DFT results

RPBE-D3//r²SCAN+rVV10 run on HBr on β-Ga2O3(010) with a fluorinated surface of 2.9 terminal and 8.7 bridging F per nm², associative (non-dissociative) adsorption at 0.73 nm⁻² (remark: not checked against measurements; the surface is metastable, as it has a lower form; at best metastable, as a reacted form is lower in r2SCAN+rVV10) finished: adsorbate binding energy Eb (more negative = stronger binding) = -0.50 eV
HISS + transition-state theory with r²SCAN prefactors run on interstitial H in amorphous InGaZnO4 of low density (5.53 g/cm³), 168-atom sample no. 8 (remark: a learned potential made the glass; the activation energy is too high, to judge by measurements) finished: activation energy of the defect's diffusivity at charge +1, 100 to 400 °C = 1.57 eV, log10 of the pre-exponential factor of the diffusion coefficient in cm²/s, q = +1, from 100 to 400 °C = -0.8